Calculated properties

When N on O's site in Dy2O3 (Ia-3) is calculated with DD-RSH-CAM, the distance from the N atom to its nearest neighbour, O (charge +5) is 1.22 Å, the displacement of the N atom from the lattice site (charge +5) is 2.22 Å, the distance from the N atom to its nearest neighbour, O (charge +4) is 1.32 Å and the displacement of the N atom from the lattice site (charge +4) is 2.18 Å. When a N substitutional on O (N_{O}) in cassiterite (SnO2) is calculated with hybrid DFT (HSE06) (remark: this charge state isn't settled), the distance from the N atom to its nearest neighbour, O (charge +5) is 1.21 Å and the displacement of the N atom from the lattice site (charge +5) is 1.19 Å.